First-principles data

Formula, Symmetry, Method, n(0), High-frequency dielectric constant, Index of refraction at 589 nm, Birefringence Δn at long wavelengths, Refractive-index anisotropy at 589 nm, Abbe's number
Rb4YbI6, R-3c, r²SCAN+rVV10 shifted to the HSE06 gap, 1.72, 2.95, 1.75, 0.004, 0.005, 30
orthorhombic C4H2O3, "P212121, orthorhombic", r²SCAN+rVV10 shifted to the HSE06 gap, 1.67, 2.80, 1.71, 0.313, 0.349, 27
tetragonal CoCaF4, "I41/a, tetragonal", r²SCAN+U shifted to the HSE06 gap, 1.51, 2.27, 1.52, 0.002, 0.002, 81
C14H28Li4O20, P-1, r²SCAN+rVV10 shifted to the HSE06 gap, 1.66, 2.76, 1.71, 0.220, 0.268, 17